First-principles data

crystal & case & functional & remark & E$_{ads}$ of the molecule (negative = bound) [eV] \\
\hline
amorphous SiO$_2$ surface with an OH density of 4.1 nm⁻² & (benzene)(1,3-cyclohexadiene)ruthenium adsorbed on a full inhibitor layer of (dimethylamino)trimethylsilane (bound by SiMe3(NMe2) + H* → SiC3H9* + C2H7N; 2.8 per nm²), less one molecule per cell,, 1.45 nm² supercell & r²SCAN+rVV10 & not checked against measurements; one patch of a glass that a learned potential made; the slab has a lower form & -0.71 \\